Crystal; Case; Functional; Remark; Result
ZrO₂, tetragonal, S.G. P42/nmc, 6.25% of cation sites occupied by Ti; stress-free, one quasi-random Zr30Ti2O64 cell; DFT (LDA); "the same calculation in r2SCAN+rVV10 missed its lab check; the cell is held, and may deform if free"; "mean static k value at fixed strain 42.8; ε_min^S (static, smallest principal value) 21.9; ε_2^S (static, ε_1^S ≤ ε_2^S ≤ ε_3^S, principal values) 49.6; ε_max^S (static, largest principal value) 57.0"
the gas-phase dissociative electron attachment e⁻ + SiH(OH)3 → SiH(OH)2 + OH⁻; -; PBE0-D3(BJ)//ωB97X-D3(BJ); not checked against measurements; thermochemical threshold at 0 K 3.96 eV
a-In–Ga–Zn–O with cation ratio In:Ga:Zn = 4:2:3; "O atom (bonded to 2 In and 1 Ga; 3.35 Å from the defect) at an O vacancy (charge +2; the missing O was bonded to 4 In; nearest metals In at 2.3 Å, In at 2.3 Å, In at 2.6 Å, In at 2.6 Å and In at 3.3 Å)"; DFT (r2SCAN); "such values missed their lab check; a learned potential made the glass"; "¹⁷O quadrupole coupling constant (C_Q) 4.69 MHz; electric field gradient asymmetry parameter 0.35"
F-covered InP(110) at a coverage of 10.9 F atoms/nm², starting from the clean surface; removal of one surface atom as InF3(g), 1.47 nm² cell; rev-vdW-DF2//r2SCAN+rVV10; "not checked against measurements; a rebuilt layer, which a real surface needn't reach; an upper bound"; E_rem, lowest value among the sites found, any ligands sourced from the surface 3.52 eV
amorphous InGaZnO4; "O atom (bonded to 1 In, 1 Ga and 1 Zn; 2.85 Å from the defect) at an O vacancy holding one H (charge +1; as H on metal; the missing O was bonded to 3 In and 1 Ga; nearest metals In at 2.1 Å, In at 2.2 Å, Ga at 2.3 Å, In at 2.3 Å and Ga at 3.3 Å)"; HSE06 on r2SCAN geometries; "such values missed their lab check; a learned potential made the glass"; ¹⁷O quadrupole coupling constant (C_Q) 5.96 MHz
reactant complex of the gas-phase oxidative addition Ru(dmbd)(CO)2 + SiH2Cl2 → Ru(SiH2Cl)(dmbd)Cl(CO)2; "singlet; dmbd: 2,3-dimethylbutadiene"; ωB97M-V//ωB97X-D3(BJ); not checked against measurements; relative enthalpy at 298 K (vs. separated reactants) -133.4 kJ/mol
(0001) face of ruthenium with 25% of its hcp hollows filled by oxygen in a 2×2 superstructure; C atom (bonded to 2 F and C, and to Ru of the surface) of intact adsorbed hexafluorobutadiene, coverage 0.99 per nm²; r2SCAN+rVV10; "at best metastable, as a reacted form is lower; a bond of the surface opens"; "length of the shortest carbon–fluorine bond 1.36 Å; C-F bond length (max) 1.38 Å; carbon–carbon bond length 1.51 Å; bond length between adsorbate C and surface Ru 2.10 Å; height along the surface normal, measured from the adsorbate-free slab's topmost heavy atom 0.9 Å"
the asymmetric 52.2° grain boundary (3 -4 0)/(2 -11 10) (Σ75) in CsCl-type NiAl; -; LAK + Landauer transport; "the same calculation in r2SCAN missed its lab check on pure metals' clean boundaries; may depend on the cell's size; a form of nearly equal energy has another resistance; may not be converged"; "area-normalized resistance 0.775 fΩ m²; mean electron reflectance with the (3 4̄ 0) grain as the incident side 44.1 %; mean electron reflectance with the (2 1̄1 10) grain as the incident side 44.7 %; Landauer conductance divided by cross-sectional area 0.5727 ×10¹⁵ S/m²"
a-Ga-Zn-O (cation ratio Ga:Zn = 1:2); "O atom (bonded to 4 Zn; 3.99 Å from the defect) at interstitial H (charge +1; as a hydroxyl; nearest metals Zn at 2.5 Å, Zn at 2.5 Å, Zn at 2.5 Å, Zn at 2.9 Å and Ga at 2.9 Å)"; DFT (r2SCAN); "such values missed their lab check; a learned potential made the glass"; "¹⁷O quadrupole coupling constant (C_Q) 2.72 MHz; electric field gradient asymmetry parameter 0.34"
gaseous Zn(iBu)Cl; -; PBE0-D3(BJ); -; "central-atom-to-ligand Zn-C distance 1.929 Å; central-atom-to-ligand Zn-Cl distance 2.096 Å; IAO partial charge of the central Zn atom 1.20 e; q_Bader(Zn), central atom 0.91 e"
otherwise H-covered Si(110); reaction Si3H8(g) → Si2H5* + SiH3* (dissociative adsorption) at two top atoms that surface each other across a trough (bare Si and bare Si), 1.25 nm² cell; transition-state theory on rev-vdW-DF2//r2SCAN+rVV10; r2SCAN+rVV10 missed its lab check on barriers; "lg(k/s⁻¹), adsorbed state → TS, at 400 °C 9.5; lg(k/s⁻¹), adsorbed state → TS, at 600 °C 10.3; lg(k/s⁻¹), adsorbed state → TS, at 800 °C 10.8; lg(k/s⁻¹), adsorbed state → TS, at 1000 °C 11.2"
an isolated pair of neutral K and Bi atoms; lowest electronic state found, classical scattering by the repulsive part of the potential, by centre-of-mass energy; scalar-relativistic Hartree-Fock; not checked against measurements; "momentum-transfer cross section at 100 eV 5.29 Å²; momentum-transfer cross section at 300 eV 3.13 Å²; momentum-transfer cross section at 1000 eV 1.63 Å²; momentum-transfer cross section at 3000 eV 0.833 Å²"
CH₃-terminated amorphous SiO₂ (4.1 Si-CH₃ nm⁻²); "O atom (in a molecule with no bond to the surface; bonded to P) of intact adsorbed BuPO3H2, coverage 0.69 per nm²"; r2SCAN+rVV10; one small patch, and a learned potential made the glass; "bond distance R(O–P) 1.47 Å; height along the surface normal, measured from the adsorbate-free slab's topmost heavy atom -1.5 Å"
OH-terminated a-MoO₃ (4.1 OH/nm²) as a model for molybdenum native oxide; reaction Ru(dmpd)2 → Ru(dmpd)* + dmpd* (Ru(dmpd)2 = bis(2,4-dimethylpentadienyl)ruthenium), 1.46 nm² cell; HSE06-D3(BJ)//r2SCAN+rVV10; "r2SCAN+rVV10 missed its lab check on barriers; from a constrained structure, not a true saddle; one patch of a glass that a learned potential made"; apparent barrier (transition state vs. separated reactants) 0.92 eV
amorphous In-Ga-Zn oxide (In:Ga:Zn = 1:3:2); "H atom (neighbours Zn at 1.64 Å (which has 3 O), Ga at 1.80 Å (4 O); nearest O at 2.51 and 2.56 Å) at an O vacancy holding one H (charge 0; as H on metal; the missing O was bonded to 1 In, 1 Ga and 2 Zn; nearest metals Ga at 1.6 Å, Zn at 1.9 Å, In at 2.6 Å, Zn at 2.6 Å and Zn at 3.6 Å)"; DFT (r2SCAN); "a learned potential made the glass; it may ionize in a larger cell; this form is never the stable one in HSE06"; site-projected s spin magnetisation (PAW sphere) 0.002 electrons
coincidence interface of Ru(0001) with Al-terminated α-Al2O3(0001); matched at 3:1 surface cells, rotated by 30°, Al2O3 strained by -1.6% and -1.6%; DFT (r2SCAN); "not checked against measurements; an idealized interface; its electronic or magnetic state is unsure"; work of cleavage in Ru, interfacial layer retained at the interface 5.95 J m⁻²